Simulation summary

[PET-MAD-S 1.6 (machine-learned potential)] TiAl6 (C2/m), (100) surface, 14.2 Å film: surface energy σ = 1.09 J m-2
[MACE-MPA-0 (machine-learned potential)] AgTlI2 (I4/mcm), (100) surface, 12.3 Å film: surface energy σ = 0.05 J m-2
[DFT (r2SCAN)] tin telluride (SnTe₃) (P4/nmm), (100) surface, thickness t = 6.6 Å: surface energy σ = 0.25 J m-2
[DFT (PBEsol)] Pd₃AsSe (C2/m), (100) surface, thickness t = 15.3 Å: surface energy σ = 0.60 J m-2
[DFT (LDA)] Li-Ba-Sr-Bi compound Li₂BaSrBi₂ (P3̄m1), (112̄0) surface, thickness t = 7.4 Å (remark: doubtful: it includes the strain energy of another functional's geometry): surface energy σ = 0.78 J m-2
[DFT (r2SCAN)] calcium indium fluoride (CaInF₆) (Fm3̄m), (001) surface, thickness t = 17.2 Å: surface energy σ = 0.29 J m-2
[DFT (PBEsol)] CaZnSbH (R3̄m), (112̄0) surface, thickness t = 6.5 Å: surface energy σ = 0.59 J m-2
[hybrid DFT (HSE06)] Ca2AlF8 (C2/m), (100) surface, 8.8 Å film (remark: doubtful: it includes the strain energy of another functional's geometry): surface energy σ = 0.57 J m-2
[hybrid DFT (HSE06)] cobalt gallium germanide (Co₂GaGe) (Fm3̄m), (110) surface, thickness t = 6.1 Å (remark: doubtful: it includes the strain energy of another functional's geometry): surface energy σ = 0.99 J m-2
[DFT (PBEsol)] Ta5Ru (C2/m), (100) surface, 9.7 Å film: surface energy σ = 3.40 J m-2
[DFT (PBEsol)] Cu₂SiS₃ (Cmc2₁), (100) surface, thickness t = 16.2 Å: surface energy σ = 0.26 J m-2
[DFT (PBEsol)] barium vanadium cobalt oxide (BaV₂CoO₈) (P3̄), (112̄0) surface, thickness t = 7.7 Å: surface energy σ = 0.55 J m-2